Calculated properties

Within transition-state theory on optB88-vdW//r2SCAN+rVV10, isopropoxodimethylaluminium adsorbed on a full inhibitor layer of acetylacetone (enol) (bound by Hacac → C5H7O2* + ½ H2; 2.5 per nm²), less one molecule per cell, on bare Ru(0001) (1.57 nm² cell, gas at 10 Pa) (remark: not checked against measurements; with estimated vibrations) is found to have a log10 of the equilibrium fractional coverage by the intact molecule, ignoring reactions (250 °C) of -0.1. the reaction Rh(cod)(Cp)* → Rh(cod)* + (Cp)* on Rh(111) precovered with 5.1 O per nm² (1.57 nm² cell, cod: 1,5-cyclooctadiene) was studied in RPBE//rev-vdW-DF2 (remark: any barrier to entering the layer is left out; the saddle is mainly another motion than the bond's breaking), where its energy of the transition state relative to the gas-phase reactant equals 0.94 eV. gaseous AsClBr2⁺ (doublet, cation of: dibromochloroarsine) was studied in ωB97X-D3(BJ), where its zero-point energy equals 0.096 eV. An O atom (bonded to 1 In and 2 Ga at 1.87 to 2.20 Å) in amorphous ternary oxide containing indium and gallium in a mole ratio of 1 to 1 (sample 4, generated by quenching, no defect introduced) was studied in r2SCAN with semicore states (remark: such values missed their lab check; a learned potential made the glass), where its quadrupole coupling C_Q of ¹⁷O equals 3.57 MHz. the reaction H2O* → OH* + H* on Ir(111) was studied in harmonic transition-state theory on r2SCAN+rVV10//rev-vdW-DF2 (remark: the same calculation in rev-vdW-DF2 missed its lab check on barriers), where its log10 of the forward rate constant in s⁻¹ (200 °C) equals 4.5, its log10 of the forward rate constant in s⁻¹ (300 °C) equals 5.7, its log10 of the forward rate constant in s⁻¹ (400 °C) equals 6.6, its log10 of the backward rate constant in s⁻¹ (300 °C, per site at unit coverages) equals 7.5 and its log10 of the reaction probability per collision from the gas (300 °C) equals -3.6. Within HSE, a substitutional chlorine impurity (Cl_O) in amorphous InGaZnO$_4$ (nearest neighbors of the original O atom: Ga (1.90 Å), Zn (2.13 Å), In (2.18 Å), In (2.25 Å)) (remark: a learned potential made the glass; not checked against measurements; one site in one model; the ion has left its site, so it's more like an interstitial near a neutral vacancy; includes a lasting rearrangement of the glass) is found to have a transition level below conduction band (+1/-1) of -0.59 eV. an O vacancy with added S near the interface of amorphous Al2O3 on amorphous InGaZnO4 (1.2 Å into the amorphous Al2O3 from interface 1) was studied in HSE (remark: one site in one model), where its net spin moment (charge state +2) equals 0.00 μB, its length of the S atom's shortest bond, to O (charge state +2) equals 1.68 Å and its intrinsic atomic orbital (IAO) charge of the S atom (charge state +2) equals 0.35 e. An In atom (with a share of the trapped electrons; neighbours O at 2.16, 2.16 and 2.28 Å; nearest metal Zn at 2.73 Å; 3.01 Å from the defect) at interstitial H (charge -1; as a hydroxyl; nearest metals In at 2.6 Å, Zn at 2.7 Å, In at 2.8 Å, Zn at 2.8 Å and Zn at 2.9 Å) in amorphous ternary oxide containing indium and zinc in a mole ratio of 1 to 2 was studied in r²SCAN (remark: such values missed their lab check, which had only other elements; a learned potential made the glass; metals trap two of the electrons, and in HSE06 such forms are almost never as stable as charge +1; includes a lasting rearrangement of the glass; the sign means little, as η is near 1), where its quadrupole coupling C_Q of ¹¹⁵In equals 299 MHz and its field-gradient asymmetry η equals 0.86. trilayer MoSe$_2$–WSe$_2$–WSe$_2$ stacked AbA–CaC–AcA from the bottom up (stacking order: bottom → top, anions: uppercase, in-plane lattices: strained to match) was studied in optB86b-vdW (remark: not checked against measurements), where its valence band maximum relative to the vacuum above equals -5.106 eV and its conduction band minimum relative to the vacuum above equals -3.985 eV. Within r²SCAN, a Si dangling bond back-bonded to three Si atoms near the Al$_2$O$_3$/Si(001) interface (0.5 Å into the Si from interface 2, the lower (001) face of Si against Al2O3, total charge +1, reaction: Si-H + H on an anion → bare Si + H2) (remark: one path at one site in one model; the same calculation in HSE06 missed its lab check) is found to have a forward barrier of 1.83 eV, a reverse barrier of 0.22 eV and a reaction energy (final less initial state) of 1.61 eV. the reaction Pt(cyclo[CH2CH2CHCHCH2CHCHCH])* → Pt* + cyclo[CH2CH2CHCHCH2CHCHCH]* on Si-terminated PtSi(011) (axes b < a < c) was studied in rev-vdW-DF2 (remark: this method missed its lab check; a much lower path may exist; no saddle, and the path may rise further), where its energy of the proposed path's top above the adsorbed reactant equals 1.35 eV. gaseous ZnMe(StBu)⁻ (doublet, anion of: (tert-butanethiolato)(methyl)zinc) was studied in ωB97X-D3(BJ), where its Hirshfeld charge on the Zn atom equals -0.05 e, its Hirshfeld charge on the methyl ligand equals -0.40 e, its Hirshfeld charge on the tert-butanethiolato ligand equals -0.55 e, its Hirshfeld spin population on the Zn atom equals 0.76, its Hirshfeld spin population on the methyl ligand equals 0.13 and its Hirshfeld spin population on the tert-butanethiolato ligand equals 0.11. Within LDA, Zr-doped Pca21 HfO$_2$, 25% of cation sites, with (010)-layered dopants occupying adjacent cation planes in sequence (free of stress, Hf$_{24}$Zr$_8$O$_{64}$ per cell, easiest unconstrained route found for 180° polarization switching in 32 formula units) (remark: not checked against measurements) is found to have a switching barrier of 60.7 meV per formula unit. Ta substituting for Al at the Σ3 (112)[1-10] symmetric tilt grain boundary in CsCl-type NiAl (4.98 solute atoms per nm²) was studied in r²SCAN, where its shortest Ta-Ni distance equals 2.47 Å, its shortest Ta-Al distance equals 2.87 Å and its expansion normal to the boundary, relative to the clean one equals 0.12 Å. Within PBEsol on r2SCAN geometries, amorphous MgSiO$_3$ with one added Cu atom (lowest-energy site per supercell, averaged over supercells) (remark: not checked against measurements; a learned potential made the glass) is found to have a transition level above valence band (+1/-1) of 3.06 eV. cubic Laves phase MgCu$_2$ ((110) surface orientation, [1$\bar{1}$0] transport direction, no grain boundaries, purely diffuse surface scattering) was studied in r2SCAN + a Boltzmann size-effect model (remark: not checked against measurements; its bulk resistivity comes from a calculation that missed its lab check), where its square-wire resistivity at 295 K (5 nm wide) equals 16.1 μΩ cm, its square-wire resistivity at 295 K (10 nm wide) equals 10.6 μΩ cm and its square-wire resistivity at 295 K (20 nm wide) equals 7.71 μΩ cm. Within RPBE//rev-vdW-DF2, the step in which adsorbed Al(CH$_3$)$_2$ and adsorbed IrCl(CO)$_3$ react to give adsorbed Al(CH$_3$)$_2$Cl and adsorbed Ir(CO)$_3$ on Al/Ir-terminated IrAl(110) (remark: this method puts whole depositions too far uphill) is found to have a reaction energy (each species adsorbed separately) of -1.07 eV. Within RPBE, an N dangling bond (backed by two Si) near the interface of Si3N4 on the polar faces of Al0.25Ga0.75N (3.3 Å into the amorphous Si3N4 from interface 2, the N face, (000-1), of Al0.25Ga0.75N against Si3N4, total charge 0, reaction: N• + H2 → N-H + H) (remark: one path at one site in one model; the released atom ends up bonded, not free; not checked against measurements) is found to have an energy of the final state relative to the neutral dangling bond alone and H2 in the gas of 0.09 eV and a reaction energy from separated reactants to separated products of 0.61 eV. Sr on Ge's site in GeSi3 [P-4m2] (an ordered alloy) was studied in HSE (remark: a charge may not be stable; this method missed its lab check), where its transition level above valence band (-1/-2) equals 0.81 eV and its transition level below conduction band (-1/-2) equals 0.11 eV. Within RPBE//r2SCAN+rVV10, the reaction N (adatom) + As (top layer) → N (top layer) + As (adatom) (an adatom's exchange into the top layer) on adsorbate-free GaAs(110) (surface supercell of 1.35 nm²) (remark: not checked against measurements) is found to have an activation barrier (from an intermediate) of 1.17 eV and a reverse barrier of 1.33 eV. The reaction RuO4 → RuO3* + O* (dissociative adsorption) on clean tungsten (110) surface (surface supercell of 1.13 nm²) was studied in r2SCAN+rVV10 (remark: this method missed its lab check on barriers; a higher saddle may lie on the way; a lower path may exist; a structure isn't fully relaxed; other bonds change too; the path was followed in a higher electronic state; the saddle covers only a later part of the step), where its activation barrier (from the start of the path) equals 3.88 eV, its transition-state energy (relative to the separated reactants) equals -8.66 eV and its reverse barrier equals 0.99 eV. The V$_{\mathrm{Ge}}$-F$_{\mathrm{i}}$ associate in germanium (Ge) (at the measured lattice, charge -2, spin 1/2, about C1 symmetry, nucleus: Ge with 3 Ge at 2.46 to 2.52 Å and 1 F at 2.60 Å, with the most spin) was studied in DD-PBE0 on HSE06 geometries (remark: probably depends on the cell's size; sensitive to the k-mesh; the isotropic part lacks core polarization), where its isotropic ⁷³Ge hyperfine coupling a equals -183 MHz and its axial ⁷³Ge hyperfine coupling b (A∥ = a + 2b) equals -7.41 MHz. An O atom (bonded to 2 Ga and 1 Zn at 1.89 to 1.90 Å) in amorphous ternary oxide containing gallium and zinc in a mole ratio of 5 to 1 (sample 2, generated by quenching, no defect introduced) was studied in r2SCAN with semicore states (remark: such values missed their lab check; a learned potential made the glass), where its quadrupole coupling C_Q of ¹⁷O equals 4.70 MHz. the gas-phase dissociative ionization e⁻ + SnH(vinyl) → Sn(vinyl) + H⁺ + 2 e⁻ was studied in r2SCAN-D4//ωB97X-D3(BJ) (remark: not checked against measurements), where its thermochemical threshold energy at 0 K equals 16.16 eV.